* ZrHfO4 in #7, Si substituting for Hf adjacent to Si substituting for Hf, polar orthorhombic phase, Hf and Zr in alternate (001) planes, charge +1, spin 1/2, about C1 symmetry, nucleus: O with 1 Si at 1.65 Å and 2 Zr at 2.18 to 2.34 Å, 2.56 Å from the atom with the most spin: r²SCAN on HSE06 geometries (remark: a lower, rearranged state exists; in a test radical the isotropic part was over 25% off the all-electron value) ¹⁷O isotropic hyperfine coupling constant -18.3 MHz, ¹⁷O anisotropic HFCC A_aniso (A∥ = A_iso + 2A_aniso) -11.4 MHz
* polar orthorhombic HfO2 in #29, Zr substituting for Hf adjacent to N substituting for O, charge 0, spin 1/2, on the O site with 3 Hf at a mean 2.10 Å, about C1 symmetry, nucleus: O with 1 Zr at 2.04 Å and 2 Hf at 2.13 to 2.16 Å, 2.68 Å from the atom with the most spin: PBEsol on HSE06 geometries (remark: the electron may be partly the host's own) ¹⁷O isotropic hyperfine coupling constant -10.9 MHz, ¹⁷O anisotropic HFCC A_aniso (A∥ = A_iso + 2A_aniso) -9.07 MHz, ¹⁷O CQ 1.54 MHz, net unpaired spin inside the atomic Voronoi polyhedron 0.057 electrons
* monoclinic ZrO2 in #14, Ge substituting for Zr adjacent to F substituting for O, charge 0, spin 1/2, on the O site with 3 Zr at a mean 2.09 Å, about C1 symmetry, nucleus: O with 1 Ge at 1.92 Å and 2 Zr at 2.09 to 2.11 Å, 1.92 Å from the atom with the most spin: PBEsol on HSE06 geometries (remark: this charge is never the stable one) ¹⁷O isotropic hyperfine coupling constant -30.9 MHz, ¹⁷O anisotropic HFCC A_aniso (A∥ = A_iso + 2A_aniso) -12.5 MHz, ¹⁷O CQ -2.94 MHz, net unpaired spin inside the atomic Voronoi polyhedron 0.082 electrons
* alpha-quartz SiO2 in #154, S substituting for O adjacent to C substituting for Si, charge -1, spin 1/2, about C1 symmetry, nucleus: O with 1 C at 1.33 Å and 1 Si at 1.60 Å, 1.33 Å from the atom with the most spin: PBEsol on HSE06 geometries (remark: a lower, rearranged state exists) ¹⁷O isotropic hyperfine coupling constant -69.9 MHz, ¹⁷O anisotropic HFCC A_aniso (A∥ = A_iso + 2A_aniso) -14.1 MHz, ¹⁷O CQ -9.77 MHz, net unpaired spin inside the atomic Voronoi polyhedron 0.093 electrons
* HfSiO4 in I41/amd, Sb on Hf's site, charge -2, spin 1/2, about D2d symmetry, nucleus: O with 1 Si at 1.61 Å and 1 Hf at 2.03 Å, 2.64 Å from the atom with the most spin, mean of 4 alike: PBEsol on HSE06 geometries (remark: this charge is never the stable one) ¹⁷O isotropic hyperfine coupling constant -89.6 MHz, ¹⁷O anisotropic HFCC A_aniso (A∥ = A_iso + 2A_aniso) -7.41 MHz, ¹⁷O CQ -3.49 MHz, net unpaired spin inside the atomic Voronoi polyhedron 0.074 electrons
* anatase TiO2 in #141, vanadium substituting for Ti, charge -1, spin 1, about C2v symmetry, nucleus: O with 2 Ti at 1.85 to 1.93 Å and 1 V at 2.01 Å, 2.01 Å from the atom with the most spin, mean of 2 alike: DD-PBE0 on HSE06 geometries ¹⁷O isotropic hyperfine coupling constant 1.54 MHz, ¹⁷O anisotropic HFCC A_aniso (A∥ = A_iso + 2A_aniso) -1.05 MHz, ¹⁷O CQ -1.02 MHz, net unpaired spin inside the atomic Voronoi polyhedron 0.027 electrons
* hexagonal GeO2, N substituting for O adjacent to Hf substituting for Ge, charge +1, spin 1, about C1 symmetry, nucleus: O with 2 Ge at 1.74 Å, 3.04 Å from the atom with the most spin: PBEsol on HSE06 geometries ¹⁷O isotropic hyperfine coupling constant -4.29 MHz, ¹⁷O anisotropic HFCC A_aniso (A∥ = A_iso + 2A_aniso) -1.46 MHz, ¹⁷O CQ -7.15 MHz, net unpaired spin inside the atomic Voronoi polyhedron 0.018 electrons
* alpha-Al2O3 in R-3c, Ga on Al's site next to La on Al's site, charge +1, spin 1/2, about C1 symmetry, nucleus: O with 4 Al at 1.86 to 1.99 Å, 2.52 Å from the atom with the most spin: DD-PBE0 on HSE06 geometries ¹⁷O isotropic hyperfine coupling constant -6.59 MHz, ¹⁷O anisotropic HFCC A_aniso (A∥ = A_iso + 2A_aniso) -6.86 MHz, ¹⁷O CQ 2.14 MHz, net unpaired spin inside the atomic Voronoi polyhedron 0.036 electrons